Simulation summary

[r²SCAN] Cu₄NiSr₃Ba₂ in Cmcm, #63: net magnetization = 0.0 Bohr magnetons per atom
[r²SCAN] Hf8N in P2/m, (10-2) surface: surface energy σ = 2.1 J m-2
[G0W0@r²SCAN (with r²SCAN's spin-orbit coupling added)] AcLi₆Sb₃ in R3̄m, #166: calculated lowest direct G₀W₀ quasiparticle gap including SOC = 1.26 eV, calculated energy of the minimum direct gap above E_g in G₀W₀ with SO coupling = 0.50 eV
[HSE] ZnCu₂SiTe₃S in Cm, #8: calculated electronic band gap = 1.1 eV